formula  method  remark  result
In0.125Al0.3125Ga0.5625N/In0.1875Ga0.8125N on ZnO(0001)  HSE06 + SOC  -  barrier height for electrons going from In₀.₁₂₅Al₀.₃₁₂₅Ga₀.₅₆₂₅N to In₀.₁₈₇₅Ga₀.₈₁₂₅N -0.505 eV; calculated Eg(In₀.₁₂₅Al₀.₃₁₂₅Ga₀.₅₆₂₅N) 3.187 eV; calculated Eg(In₀.₁₈₇₅Ga₀.₈₁₂₅N) 2.402 eV
Nb₃In on c-BN(110)  r2SCAN with HSE06 band edges  this method failed its lab check  n-type Schottky barrier height 2.83 eV; p-type Schottky barrier height 2.95 eV
iridium(001)/magnesium oxide (110) interface  r2SCAN+rVV10 with HSE06 band edges  -  n-type Schottky barrier height 3.42 eV
P6/mmm ThNi2(10-10) on Pm-3m Ca3SnO(110)  r2SCAN+rVV10  this method failed a lab check: work of separation  work per unit area to separate the interface into two free surfaces 1.99 J m⁻²
gallium nitride–a-Al₀.₅Y₀.₅O₀.₉₁N₀.₃₉ interface  r2SCAN with hybrid band edges  a learned potential made the glass  valence-band offset ΔEv (hole barrier) -0.107 eV
Fm-3m PbSe(100) on Pnma PbBr2(100)  r2SCAN+rVV10 with HSE06 band edges  -  barrier height for holes going from PbSe to PbBr₂ 2.48 eV
ZrRh₃(100) [Pm3̄m] on a scandium disilicate (110) [C2/m] substrate  r2SCAN+rVV10 with HSE06 band edges  this method failed a lab check: a barrier's change between two metals on one substrate  n-type Schottky barrier height 1.63 eV; p-type Schottky barrier height 4.76 eV
SiGe₃–a-Al₀.₉Ge₀.₁O₁.₅₅ interface  r2SCAN with hybrid band edges  a learned potential made the glass; this method failed its lab check  conduction-band offset ΔEc (Al₀.₉Ge₀.₁O₁.₅₅ relative to SiGe₃) 2.319 eV; valence-band offset ΔEv (hole barrier) 3.873 eV
Co(0001) on HfO2(101) (tetragonal zirconia structure)  r2SCAN+rVV10  this method failed a lab check: a work of adhesion's change between two substrates  reversible work per unit area to separate the interface into two free surfaces 1.30 J m⁻²; work of adhesion (limited to the metal's work of cohesion) 1.30 J m⁻²; equilibrium wetting angle θeq 119 deg
indium arsenide–a-GaO₁.₂₉N₀.₁₄ interface  r2SCAN with hybrid band edges  a learned potential made the glass; this method failed its lab check  conduction-band offset ΔEc (GaO1.29N0.14 relative to InAs) 1.185 eV; valence-band offset ΔEv (hole barrier) 2.867 eV
zirconium nitride (100) [Fm3̄m]/lanthanum oxide (110) [Ia3̄] stack  r2SCAN+rVV10  this method failed a lab check: work of separation  work per unit area to separate the interface into two free surfaces 1.12 J m⁻²
junction between InₓGa₁₋ₓP (x = 0.875) and InₓAl₁₋ₓP (x = 0.6875), strained to InP (001)  HSE06 + SOC  -  barrier height for electrons going from In₀.₈₇₅Ga₀.₁₂₅P to In₀.₆₈₇₅Al₀.₃₁₂₅P 0.409 eV; barrier height for holes going from In₀.₈₇₅Ga₀.₁₂₅P to In₀.₆₈₇₅Al₀.₃₁₂₅P 0.080 eV; calculated Eg(In₀.₈₇₅Ga₀.₁₂₅P) 1.345 eV; calculated Eg(In₀.₆₈₇₅Al₀.₃₁₂₅P) 1.835 eV
Y5Ge3 on AlN(0001)  r2SCAN meta-GGA  -  interface energy 1.53 J m⁻²
titanium diantimonide on indium phosphide (100)  r2SCAN with HSE06 band edges  this method failed its lab check  n-type Schottky barrier height 0.37 eV; p-type Schottky barrier height 0.97 eV
lanthanum(0001) [P6₃/mmc]/silicon nitride (0001) [P6₃/m] stack  r2SCAN+rVV10  this method failed a lab check: work of separation  work per unit area to separate the interface into two free surfaces 3.81 J m⁻²
YNiSb(110) [F4̄3m]/HfPdSn(110) [F4̄3m] stack  r2SCAN+rVV10  -  work per unit area to separate the interface into two free surfaces 3.68 J m⁻²; smallest cross-interface atomic separation 2.54 Å; dipole potential step across the interface -0.95 eV